Relaxed structures from a DFT study of interstitial O near the interface of amorphous HfO2 on amorphous InGa3Zn2O8

They can include metastable forms and reference structures, such as a clean host or a free molecule. Learned potentials proposed many of the starting structures, and made any amorphous part.

A periodic cell (Ga30Hf40In10O161Zn20), relaxed in r2SCAN:
261
Lattice="11 0 0 0 11 0 0 0 25.96" pbc="T T T"
Ga 1.058 4.908 0.004
O 6.255 8.383 0.048
O 0.658 1.377 0.39
Ga 1.792 9.36 0.529
O 4.453 5.736 0.737
O 10.416 5.91 0.748
O 0.552 7.987 0.731
O 4.265 10.98 0.66
O 3.416 8.452 0.924
Zn 4.72 1.87 0.979
O 9.312 5.047 1.008
In 9.756 2.625 1.178
O 7.682 10.028 1.255
O 1.784 5.508 1.647
Zn 7.313 0.916 1.664
Zn 7.072 7.95 1.801
In 9.747 9.849 1.819
O 7.013 5.854 1.856
O 0.977 10.328 1.914
Ga 1.357 1.276 2.136
Zn 5.582 4.539 2.066
Ga 4.476 9.77 2.099
O 3.105 2.029 2.192
O 6.111 2.602 2.162
Ga 0.432 6.77 2.269
O 9.025 7.835 2.333
O 9.364 0.871 2.447
O 0.533 3.025 2.443
In 3.407 6.773 2.462
Zn 2.558 3.846 2.708
Ga 8.633 5.381 2.788
O 8.736 3.523 2.889
O 5.186 8.079 2.874
O 5.736 0.049 2.994
O 1.612 7.838 3.172
O 4.157 4.909 3.391
O 10.469 5.726 3.462
O 3.283 10.155 3.46
Zn 3.994 1.002 3.708
Ga 1.437 9.661 3.733
Zn 7.291 2.678 3.764
Ga 0.118 4.061 3.947
O 10.274 9.659 4.018
O 1.13 0.729 4.051
In 10.03 0.826 4.481
O 8.131 6.056 4.457
In 9.03 7.97 4.48
Ga 6.683 10.617 4.481
O 1.843 4.332 4.58
Ga 5.387 7.856 4.723
O 7.053 8.857 4.712
O 7.95 0.967 4.944
O 3.421 6.926 4.872
O 10.281 2.923 5.109
O 6.427 3.566 5.18
Ga 3.43 5.072 5.183
O 3.606 1.932 5.293
Ga 7.101 5.16 5.646
O 1.592 9.343 5.607
O 5.79 6.415 5.763
O 5.825 0.221 5.997
In 1.829 1.184 6.03
Ga 2.717 8.039 6.141
Zn 4.929 2.864 6.269
O 9.716 7.877 6.448
O 4.532 8.693 6.363
O 10.757 0.313 6.548
Zn 10.961 9.318 6.668
Ga 7.401 1.084 6.791
Ga 10.424 3.372 6.867
O 3.974 4.525 6.878
Ga 4.699 10.374 7.143
O 10.51 5.131 7.312
O 7.9 5.173 7.325
O 2.994 0.009 7.424
O 1.018 2.593 7.365
Zn 5.614 7.27 7.443
O 6.263 2.297 7.605
O 9.043 2.296 7.593
Ga 9.096 6.6 7.62
O 2.012 7.423 7.723
O 8.281 10.738 7.792
Ga 9.9 0.614 8.216
O 7.38 7.641 8.234
Zn 0.91 5.874 8.284
O 5.748 10.385 8.639
In 7.654 3.581 8.702
O 0.359 9.819 8.661
Ga 4.166 4.662 8.809
O 4.526 6.652 8.911
Ga 7.425 9.407 8.872
Ga 2.164 10.32 8.921
Zn 1.769 2.629 9.045
Zn 5.441 1.515 9.215
O 3.758 2.849 9.165
O 10.18 6.896 9.211
Ga 2.831 7.382 9.462
O 5.978 4.607 9.608
O 2.352 5.452 9.608
O 3.441 9.166 9.582
O 1.939 0.753 10.003
O 9.897 0.997 10.047
Ga 10.695 8.682 10.015
O 7.161 2.025 10.108
O 8.926 9.325 10.138
In 6.317 6.626 10.196
O 8.854 4.147 10.452
O 6.415 8.818 10.501
O 1.317 7.834 10.601
Ga 9.547 5.86 10.681
Ga 4.85 9.873 10.679
O 4.83 0.694 10.821
O 1.128 3.131 10.777
Ga 8.301 0.91 11.026
Zn 0.472 0.436 11.159
In 3.3 1.987 11.231
O 8.141 6.848 11.194
Ga 1.838 4.795 11.425
Zn 7.215 3.456 11.559
O 3.54 4.019 11.692
O 10.968 5.316 11.689
Ga 7.946 8.789 11.703
O 5.069 6.679 11.872
O 0.065 9.597 11.865
In 10.261 3.137 12.022
O 7.693 10.662 12.228
O 4.493 9.346 12.389
O 8.339 2.09 12.511
Ga 4.73 5.057 12.531
Ga 1.124 8.039 12.496
O 10.956 1.285 12.829
O 2.105 6.32 12.815
O 2.79 0.925 12.938
O 6.246 4.137 12.976
Zn 5.685 8.05 13.189
O 1.281 3.714 13.336
O 10.579 7.399 13.405
O 7.588 8.229 13.399
Zn 10.357 10.398 13.478
Zn 3.452 10.214 13.634
O 9.704 4.191 13.815
Hf 0.248 5.514 13.872
Hf 7.413 0.804 14.091
Hf 1.539 1.927 14.108
O 2.094 8.616 14.059
O 4.304 5.237 14.379
Zn 8.916 7.422 14.541
O 5.722 2.027 14.702
Hf 3.18 6.923 14.701
O 8.918 10.667 14.749
Hf 5.761 4.02 15.04
O 4.921 7.938 14.968
O 0.542 10.817 15.049
O 6.118 10.611 15.245
O 8.458 2.131 15.345
O 1.668 5.666 15.359
O 3.015 2.417 15.496
O 3.301 10.564 15.527
O 7.359 5.057 15.589
O 10.085 5.942 15.619
O 0.369 2.222 15.756
Hf 9.159 4.068 15.82
Hf 9.94 0.85 16.111
Hf 4.605 0.976 16.108
Hf 1.568 9.466 16.148
O 7.955 7.84 16.173
Hf 6.182 8.864 16.4
O 2.704 7.675 16.59
O 10.996 8.112 16.689
O 5.418 3.97 17.018
Hf 1.84 2.995 17.147
O 10.981 4.13 17.071
Hf 0.701 6.215 17.073
O 5.494 7.21 17.549
O 10.15 10.385 17.499
O 5.98 1.229 17.58
O 8.461 4.288 17.732
Hf 9.151 8.497 17.734
Hf 6.88 5.657 17.78
O 9.533 1.838 17.885
O 3.524 1.879 17.88
O 4.954 9.748 17.869
O 7.516 9.715 17.856
O 2.162 10.085 17.893
O 2.215 4.835 17.998
Hf 3.707 8.104 18.414
O 1.073 1.778 18.55
O 8.258 6.862 18.699
Hf 5.309 2.859 18.777
Hf 10.076 3.66 18.906
O 10.775 5.782 18.906
O 1.679 7.527 18.965
Hf 6.431 10.953 19.174
Hf 10.09 0.417 19.255
Hf 2.718 0.497 19.302
O 6.096 4.799 19.394
O 10.16 8.452 19.532
O 3.862 6.48 19.659
O 6.956 2.121 19.765
Hf 1.816 5.632 19.897
O 4.676 0.936 19.97
O 3.305 9.44 20.064
O 8.361 10.818 20.093
O 0.808 10.804 20.176
O 0.773 3.905 20.295
O 8.906 4.545 20.302
O 9.895 2.089 20.444
O 4.222 3.44 20.411
Hf 9.488 6.523 20.458
Hf 1.001 8.786 20.475
O 6.149 9.719 20.856
O 2.421 1.586 21.115
Hf 4.795 5.324 21.138
Hf 7.655 3.239 21.276
O 0.445 6.813 21.25
O 8.075 7.684 21.342
Hf 0.619 2.284 21.489
O 2.698 5.58 21.719
Hf 8.072 9.633 21.778
Hf 4.416 9.036 21.857
O 10.228 9.538 21.878
Hf 4.264 1.999 21.983
O 6.689 4.904 21.956
O 5.31 7.158 22.022
O 2.343 8.454 22.092
O 6.283 2.13 22.484
O 9.184 5.77 22.542
O 4.322 10.951 22.52
O 8.799 2.755 22.884
O 4.312 3.966 22.87
Hf 7.246 6.655 22.989
Hf 1.705 6.782 23.017
O 0.575 3.464 23.081
O 0.453 0.955 23.202
O 7.097 8.727 23.433
O 8.621 10.775 23.477
Hf 10.626 10.22 23.675
Hf 9.745 4.317 23.792
O 0.372 8.291 23.836
O 3.212 1.693 23.979
O 4.266 8.907 24.025
Hf 7.153 2.23 24.398
O 0.368 5.833 24.396
O 3.118 6.339 24.394
O 5.825 5.975 24.514
Hf 3.953 10.851 24.555
O 6.128 0.316 24.746
Hf 1.319 2.154 24.663
Hf 4.253 4.481 24.75
O 7.959 4.083 24.791
O 8.421 6.817 24.807
O 1.947 10.338 24.956
Hf 7.47 9.881 25.113
Hf 10.238 7.469 25.226
O 5.459 2.981 25.405
O 2.439 3.79 25.424
Hf 4.616 7.439 25.383
O 10.775 3.541 25.48
O 9.632 9.477 25.462
Zn 7.375 5.538 25.924
O 8.268 1.557 25.954

A periodic cell (Ga30Hf40In10O161Zn20, charge +2), relaxed in r2SCAN:
261
Lattice="11 0 0 0 11 0 0 0 25.96" pbc="T T T"
Ga 0.9 4.822 0.183
O 1.142 1.398 0.507
Ga 1.773 9.219 0.455
O 4.326 0.089 0.615
O 0.725 7.744 0.666
O 4.512 5.766 0.757
Zn 4.724 1.991 0.948
In 9.314 2.546 0.876
O 3.492 8.491 0.857
O 10.236 5.769 1.057
O 7.59 9.956 1.362
Zn 7.154 0.814 1.721
O 7.178 5.844 1.689
O 1.824 5.366 1.769
Zn 7.045 7.951 1.769
In 9.674 9.886 1.802
O 0.848 10.171 1.803
Ga 4.476 9.821 2.007
Ga 1.79 0.914 2.141
O 6.251 2.615 2.137
Zn 5.706 4.601 2.083
O 10.921 3.54 2.226
O 3.261 2.17 2.299
Ga 0.537 6.694 2.269
O 9.014 7.789 2.26
O 9.274 0.968 2.372
In 3.486 6.78 2.404
Ga 8.885 5.634 2.535
O 8.783 3.73 2.593
O 0.81 2.851 2.822
O 5.193 8.172 2.863
Zn 2.671 3.893 2.958
O 5.711 0.041 3.073
O 1.727 7.834 3.125
O 3.079 10.465 3.064
O 4.332 4.981 3.436
Zn 7.482 2.803 3.702
Ga 1.335 9.603 3.655
Zn 4.178 1.098 3.759
O 10.574 6.054 3.751
O 10.272 9.665 3.943
O 1.132 0.681 3.999
O 8.099 6.064 4.255
In 10.083 0.935 4.378
In 9.112 7.918 4.428
Ga 6.79 10.63 4.499
O 2.073 4.591 4.712
Ga 5.476 7.889 4.707
O 7.137 8.864 4.699
O 3.555 7.079 4.846
O 8.026 1.028 4.906
Ga 0.278 4.779 4.877
O 10.391 3.073 5.006
O 6.552 3.568 5.15
O 3.625 1.911 5.342
Ga 3.743 5.265 5.253
O 1.652 9.426 5.529
Ga 7.235 5.182 5.574
O 5.848 6.394 5.734
O 5.917 0.264 5.99
In 1.864 1.019 6
Ga 2.799 8.155 6.128
Zn 4.996 2.875 6.256
O 10.714 0.301 6.441
O 9.764 7.893 6.413
O 4.627 8.751 6.362
Zn 10.993 9.342 6.617
O 10.961 4.993 6.749
Ga 7.497 1.141 6.784
Ga 10.498 3.192 6.84
O 4.144 4.567 6.907
Ga 4.791 10.427 7.145
O 8.124 5.203 7.231
O 1.008 2.335 7.429
Zn 5.565 7.241 7.429
O 3.053 10.95 7.416
O 6.331 2.34 7.587
O 9.076 2.292 7.592
Ga 8.916 6.846 7.653
O 2.034 7.517 7.665
O 8.326 10.76 7.79
Zn 0.876 5.947 8.131
Ga 9.991 0.57 8.215
O 7.325 7.74 8.165
O 0.398 9.925 8.624
In 7.695 3.64 8.685
O 5.778 10.464 8.661
Ga 4.199 4.689 8.829
O 4.519 6.685 8.928
Ga 7.424 9.483 8.878
O 10.187 6.686 9.015
Ga 2.235 10.362 8.956
Zn 1.838 2.649 9.05
Zn 5.497 1.552 9.215
O 3.812 2.872 9.153
Ga 2.8 7.398 9.434
O 2.312 5.483 9.523
O 6.031 4.676 9.555
O 3.45 9.171 9.654
O 2.029 0.791 10.031
O 9.938 0.975 10.045
O 7.204 2.067 10.087
Ga 10.771 8.884 10.081
O 8.973 9.262 10.078
In 6.285 6.666 10.249
O 8.87 4.146 10.441
O 1.25 7.839 10.549
O 6.444 8.859 10.486
Ga 9.574 5.861 10.6
O 1.109 3.162 10.745
Ga 4.875 9.911 10.729
O 4.897 0.736 10.84
Ga 8.336 0.955 11.022
O 8.174 6.87 11.09
Zn 0.552 0.585 11.196
In 3.382 2.038 11.255
Ga 1.813 4.837 11.376
Zn 7.216 3.479 11.57
O 3.542 4.1 11.6
O 10.966 5.364 11.663
Ga 7.988 8.788 11.682
O 0.147 9.691 11.848
O 5.055 6.74 11.907
In 10.257 3.18 12.026
O 7.8 10.655 12.2
O 4.569 9.428 12.447
O 8.329 2.113 12.514
Ga 4.695 5.108 12.539
Ga 1.14 8.074 12.49
O 2.104 6.372 12.775
O 2.803 0.977 12.937
O 10.965 1.347 12.863
O 6.188 4.141 12.955
Zn 5.715 8.095 13.244
O 1.297 3.782 13.309
O 10.584 7.468 13.38
O 7.617 8.197 13.354
Zn 10.355 10.443 13.466
Zn 3.45 10.256 13.659
O 9.701 4.231 13.788
Hf 0.232 5.572 13.848
O 2.117 8.655 14.043
Hf 7.422 0.819 14.1
Hf 1.578 2.016 14.107
O 4.26 5.258 14.369
Zn 8.93 7.478 14.56
O 5.74 2.037 14.695
Hf 3.173 6.961 14.703
O 8.91 10.675 14.755
Hf 5.7 4.026 15.041
O 4.912 7.963 14.992
O 0.5 10.771 15.055
O 8.485 2.145 15.331
O 1.638 5.716 15.335
O 6.118 10.624 15.276
O 3.06 2.508 15.484
O 3.284 10.614 15.548
O 7.293 5.075 15.573
O 10.05 5.985 15.589
O 0.442 2.165 15.775
Hf 9.107 4.12 15.784
Hf 9.945 0.849 16.117
Hf 4.604 1.01 16.106
O 7.934 7.908 16.161
Hf 1.552 9.473 16.158
Hf 6.157 8.879 16.451
O 2.689 7.686 16.594
O 10.981 8.122 16.703
O 5.391 3.93 17.021
O 10.945 4.129 17.017
Hf 0.68 6.223 17.069
Hf 1.834 3.003 17.154
O 5.461 7.181 17.55
O 10.107 10.392 17.522
O 5.932 1.191 17.619
O 8.427 4.273 17.692
Hf 9.128 8.503 17.744
Hf 6.836 5.632 17.793
O 9.505 1.833 17.896
O 3.479 1.866 17.879
O 7.482 9.706 17.922
O 2.131 10.101 17.902
O 2.177 4.84 17.999
O 4.933 9.701 17.966
Hf 3.671 8.073 18.429
O 1.025 1.813 18.577
O 8.229 6.843 18.666
Hf 5.264 2.838 18.789
Hf 10.05 3.644 18.87
O 10.744 5.755 18.885
O 1.641 7.498 18.97
Hf 6.383 10.926 19.23
Hf 10.041 0.424 19.274
Hf 2.631 0.509 19.311
O 6.051 4.771 19.407
O 10.127 8.422 19.545
O 3.83 6.47 19.69
O 6.897 2.083 19.79
Hf 1.773 5.612 19.915
O 4.595 0.923 19.998
O 3.216 9.392 20.101
O 8.339 10.796 20.142
O 8.824 4.514 20.217
O 0.753 10.781 20.166
O 0.7 3.904 20.321
O 4.143 3.438 20.395
Hf 9.465 6.477 20.412
O 9.804 2.094 20.503
Hf 0.965 8.763 20.501
O 6.129 9.722 20.964
O 2.315 1.608 21.144
Hf 4.746 5.305 21.147
Hf 7.645 3.222 21.26
O 0.405 6.777 21.254
O 8.053 7.647 21.305
Hf 0.521 2.32 21.552
O 2.647 5.574 21.746
Hf 4.348 9.004 21.841
Hf 8.103 9.588 21.802
Hf 4.184 1.975 21.94
O 10.271 9.477 21.909
O 6.644 4.855 21.968
O 5.311 7.141 22.035
O 2.248 8.415 22.182
O 9.164 5.646 22.434
O 6.205 2.093 22.46
O 4.149 10.923 22.483
O 4.246 3.944 22.856
Hf 7.264 6.614 22.913
O 8.619 2.833 23.013
O 0.433 3.51 23.131
Hf 1.595 6.728 23.061
O 0.397 0.941 23.289
O 7.296 8.618 23.53
O 8.672 10.719 23.496
Hf 10.655 10.12 23.719
Hf 9.659 4.378 23.908
O 0.2 8.127 23.937
O 3.198 1.71 23.997
O 4.312 8.903 23.99
Hf 7.03 2.124 24.339
O 3.118 6.355 24.378
O 5.821 5.899 24.476
Hf 3.895 10.832 24.507
O 6.036 0.249 24.567
O 0.296 5.746 24.574
Hf 1.33 2.155 24.698
Hf 4.138 4.481 24.706
O 8.531 6.314 24.714
O 1.889 10.201 24.888
Hf 7.477 9.944 25.137
O 8.134 3.718 25.316
Hf 4.662 7.433 25.31
O 5.437 3.011 25.372
O 2.354 3.858 25.422
Hf 10.141 7.324 25.431
O 10.732 3.383 25.561
O 9.596 9.37 25.568
O 8.089 1.095 25.822
Zn 7.19 5.351 25.805
O 6.315 8.349 25.944

A periodic cell (Ga30Hf40In10O161Zn20, charge +2), relaxed in r2SCAN:
261
Lattice="11 0 0 0 11 0 0 0 25.96" pbc="T T T"
Ga 0.84 4.703 0.324
Ga 1.787 9.253 0.494
O 1.252 1.463 0.61
O 4.256 0.075 0.67
O 4.549 5.748 0.736
O 0.619 7.882 0.75
In 9.196 2.593 0.915
O 3.481 8.484 0.881
Zn 4.774 1.969 0.972
O 10.268 5.731 1.059
O 7.592 9.914 1.34
O 0.426 2.144 1.698
O 1.904 5.556 1.72
O 7.206 5.846 1.705
Zn 7.185 0.771 1.761
Zn 7.074 7.923 1.767
In 9.695 9.853 1.799
O 0.848 3.442 1.942
O 0.928 10.248 1.855
O 6.275 2.593 2.147
Zn 5.744 4.582 2.108
Ga 4.512 9.802 2.053
Ga 2.056 0.773 2.313
Ga 0.562 6.749 2.28
O 9.056 7.788 2.261
O 9.196 0.897 2.393
O 3.348 2.13 2.366
In 3.52 6.781 2.429
Ga 8.919 5.564 2.543
O 8.873 3.704 2.615
Zn 2.641 3.888 2.855
O 5.213 8.156 2.88
O 5.77 0.016 3.092
O 1.747 7.859 3.175
O 3.162 10.413 3.195
O 4.345 4.964 3.42
Zn 7.541 2.841 3.698
O 10.608 6.03 3.723
Ga 1.325 9.58 3.722
Zn 4.367 1.175 3.831
O 10.316 9.657 3.944
O 1.181 0.749 4.038
In 10.115 0.949 4.349
O 8.149 6.03 4.259
In 9.145 7.889 4.425
Ga 6.865 10.611 4.519
O 2.072 4.473 4.651
Ga 5.504 7.879 4.725
O 7.178 8.841 4.691
Ga 0.29 4.73 4.822
O 8.073 1.017 4.936
O 3.561 7.023 4.872
O 10.435 3.037 4.979
O 6.575 3.558 5.151
Ga 3.705 5.194 5.217
O 3.69 1.906 5.396
Ga 7.259 5.172 5.578
O 1.664 9.423 5.577
O 5.909 6.411 5.753
O 5.957 0.244 5.99
In 1.901 1.044 6.021
Ga 2.807 8.125 6.131
Zn 5.036 2.903 6.296
O 4.633 8.742 6.349
O 10.732 0.308 6.443
O 9.77 7.897 6.419
Zn 10.993 9.352 6.642
O 10.995 4.981 6.697
Ga 7.532 1.139 6.792
Ga 10.521 3.187 6.818
O 4.144 4.582 6.9
Ga 4.807 10.422 7.13
O 8.144 5.188 7.234
O 1.02 2.337 7.45
Zn 5.565 7.23 7.438
O 3.081 10.963 7.431
O 6.364 2.332 7.601
O 9.104 2.302 7.599
Ga 8.918 6.84 7.651
O 2.031 7.509 7.672
O 8.351 10.768 7.821
Zn 0.873 5.933 8.108
Ga 10.021 0.589 8.221
O 7.331 7.734 8.182
O 0.418 9.954 8.64
In 7.717 3.639 8.699
O 5.785 10.449 8.654
Ga 4.204 4.699 8.829
O 4.514 6.688 8.937
Ga 7.437 9.483 8.885
O 10.185 6.621 8.992
Ga 2.259 10.38 8.966
Zn 1.848 2.665 9.07
Zn 5.525 1.53 9.21
O 3.827 2.88 9.156
Ga 2.785 7.397 9.438
O 6.041 4.683 9.545
O 2.305 5.482 9.528
O 3.447 9.166 9.67
O 2.059 0.806 10.05
O 9.958 0.978 10.063
O 7.217 2.068 10.099
Ga 10.793 8.953 10.117
O 8.988 9.252 10.092
In 6.298 6.67 10.244
O 8.866 4.146 10.47
O 6.453 8.864 10.496
Ga 9.581 5.864 10.596
O 1.232 7.848 10.556
Ga 4.878 9.9 10.738
O 4.924 0.726 10.841
O 1.094 3.166 10.758
Ga 8.349 0.953 11.027
O 8.181 6.869 11.101
Zn 0.583 0.639 11.223
In 3.43 2.047 11.251
Ga 1.807 4.843 11.381
Zn 7.218 3.478 11.587
O 3.538 4.11 11.602
O 10.966 5.378 11.672
Ga 7.994 8.78 11.691
O 5.072 6.745 11.906
O 0.18 9.731 11.866
In 10.253 3.186 12.034
O 7.824 10.651 12.209
O 8.334 2.107 12.527
Ga 4.697 5.117 12.534
Ga 1.143 8.092 12.498
O 4.558 9.432 12.458
O 2.102 6.394 12.781
O 2.835 1.014 12.947
O 10.99 1.371 12.904
O 6.162 4.116 12.965
O 1.308 3.821 13.318
Zn 5.708 8.1 13.253
O 10.579 7.496 13.384
O 7.609 8.201 13.363
Zn 10.341 10.461 13.467
Zn 3.446 10.271 13.669
O 9.698 4.242 13.787
Hf 0.218 5.595 13.846
Hf 7.424 0.825 14.103
Hf 1.623 2.069 14.109
O 2.118 8.668 14.058
O 4.24 5.271 14.359
Zn 8.926 7.506 14.568
O 5.748 2.032 14.71
Hf 3.161 6.969 14.709
O 8.89 10.674 14.767
O 4.901 7.968 15.001
Hf 5.645 4.016 15.053
O 0.448 10.71 15.075
O 8.506 2.151 15.327
O 1.62 5.732 15.335
O 6.102 10.624 15.288
O 3.107 2.567 15.493
O 7.245 5.07 15.57
O 10.025 5.997 15.588
O 3.25 10.648 15.554
O 0.514 2.103 15.798
Hf 9.065 4.14 15.767
Hf 9.95 0.843 16.116
Hf 4.606 1.008 16.118
O 7.915 7.908 16.168
Hf 1.541 9.464 16.165
Hf 6.139 8.88 16.46
O 2.68 7.683 16.608
O 10.965 8.117 16.722
O 5.37 3.931 17.04
O 10.922 4.11 16.991
Hf 0.654 6.214 17.067
Hf 1.837 2.997 17.172
O 10.07 10.388 17.531
O 5.928 1.194 17.634
O 5.439 7.185 17.564
O 8.402 4.273 17.684
Hf 6.806 5.632 17.8
Hf 9.108 8.496 17.753
O 3.466 1.849 17.886
O 9.501 1.828 17.893
O 7.457 9.694 17.942
O 2.105 10.096 17.918
O 2.148 4.84 18.006
O 4.906 9.71 17.971
Hf 3.65 8.078 18.443
O 1.018 1.825 18.616
O 8.206 6.838 18.673
Hf 5.253 2.838 18.803
Hf 10.022 3.645 18.851
O 10.719 5.752 18.878
O 1.62 7.505 18.989
Hf 6.362 10.921 19.241
Hf 10.009 0.416 19.276
Hf 2.618 0.498 19.321
O 6.025 4.776 19.415
O 10.102 8.42 19.557
O 3.805 6.468 19.7
O 6.883 2.088 19.806
Hf 1.753 5.621 19.921
O 4.583 0.924 20.007
O 3.193 9.401 20.121
O 8.802 4.514 20.21
O 0.717 10.788 20.193
O 8.315 10.792 20.157
O 0.67 3.914 20.323
O 4.123 3.437 20.403
Hf 9.442 6.47 20.417
O 9.766 2.098 20.493
Hf 0.935 8.759 20.52
O 6.099 9.715 20.973
O 2.31 1.597 21.15
Hf 4.724 5.305 21.161
Hf 7.645 3.22 21.271
O 0.38 6.768 21.264
O 8.026 7.634 21.311
Hf 0.509 2.305 21.495
O 2.623 5.56 21.753
Hf 8.063 9.575 21.807
Hf 4.18 1.983 21.944
Hf 4.312 9.003 21.865
O 10.242 9.432 21.933
O 6.627 4.852 21.968
O 5.278 7.145 22.048
O 2.226 8.394 22.19
O 9.144 5.626 22.44
O 6.196 2.084 22.471
O 4.138 10.929 22.501
O 4.236 3.947 22.872
Hf 7.238 6.606 22.922
O 8.616 2.828 23.026
O 0.47 3.486 23.112
Hf 1.573 6.7 23.082
O 0.365 0.925 23.257
O 7.248 8.617 23.529
O 8.64 10.713 23.492
Hf 10.618 10.107 23.726
Hf 9.632 4.382 23.935
O 3.165 1.726 23.984
O 0.242 8.13 23.988
O 4.234 8.921 24.025
Hf 7.014 2.128 24.349
O 3.103 6.348 24.38
O 5.802 5.904 24.455
Hf 3.894 10.858 24.525
O 5.999 0.249 24.608
Hf 1.287 2.208 24.574
O 0.273 5.703 24.611
Hf 4.109 4.477 24.733
O 8.518 6.33 24.72
O 1.841 10.347 24.986
Hf 7.46 9.93 25.147
O 8.082 3.756 25.305
Hf 4.639 7.425 25.32
O 5.409 2.995 25.374
O 2.303 3.853 25.406
Hf 10.153 7.292 25.449
O 10.663 3.257 25.515
O 9.571 9.367 25.548
O 8.068 1.103 25.824
Zn 7.144 5.394 25.814
O 6.293 8.333 25.945
